Calculated properties

Ta4ZnGeC2 (P-6m2), on the lattice of V4ZnGeC2 by rSCAN => density of states within about 0.2 eV of the Fermi energy 0.418 states/eV per atom
La2In3Sn (Cm) by PET-OMAD-S (machine-learned potential) => bulk modulus B 56 GPa
FeGa (P6/mmm) by r²SCAN => density 7.029 g cm⁻³, average nearest-neighbour interatomic distance 2.498 Å, lattice constant a 4.965 Å, lattice parameter c 4.169 Å, mean Ga-site bond distance (CN = 6) 2.514 Å
SiF4 (I-43m), at 6 GPa by LDA (remark: without LO-TO splitting) => top zone-centre optical mode 949 cm-1
SrCa2S3 (P-3m1) by PET-OMat-S+D3(BJ) (machine-learned potential) (remark: without LO-TO splitting) => top zone-centre optical mode 312 cm-1
Na2Se5 (C2/m) by HSE06 => me* 0.28 mₑ
copper(I) tetracyanoborate (CuBC4N4) (P-43m), -0.8% isotropic strain within the (001) plane by GW (G₀W₀@r2SCAN) => calculated minimum vertical band gap 5.286 eV
Sc3In3TiSe8 (R-3m) by PBEsol => lowest zone-center optical phonon frequency (negative if imaginary) 35.20 cm-1
SrCaCdGa (F-43m) by PBEsol => bulk modulus B 35 GPa
platinum ditelluride (PtTe2) (P-3m1), -0.8% isotropic strain within the (0001) plane by v2-sregTM => density of states within about 0.2 eV of the Fermi energy 0.392 states/eV per atom, mean carrier speed at the Fermi energy 4.902 10⁵ m/s
VNi8 (I4/mmm) by r²SCAN => magnetic moment 0.3 Bohr magnetons per atom
lithium aluminum selenide (LiAlSe2) (P-4m2) by rev-vdW-DF2 => E_form -1.0 eV per atom
Cu2Ag (Cmcm) by r²SCAN (remark: doubtful: two programs disagree under PBEsol) => lattice constant a 8.618 Å
In2Ga2N3Sb (Pm) by HSE06 => atomic volume 17 Å3/atom
Ti3Mo3Ge2Si (P-62m), +2% strain applied along the [0001] axis by r²SCAN => calculated electronic band gap 0.0 eV
PdIr7Si4 (I-42m) by mBEEF => atomic volume 14 Å3/atom